DFT results

La₃Ru₂Ga₄ (space group #12) by DFT-r2SCAN -> product of resistivity and electron mean free path along the least favourable axis 42.5 ×10⁻¹⁶ Ω m²
In2SiTe6 (space group C2/c) by r2SCAN+rVV10 -> Vzz(In) 11.3 ×10²¹ V/m², EFG asymmetry parameter η at the In site 0.72, In quadrupolar coupling magnitude 210 MHz, highest NQR transition frequency for In 33.5 MHz, Vzz(Si) -1.37 ×10²¹ V/m², EFG asymmetry parameter η at the Si site 0.36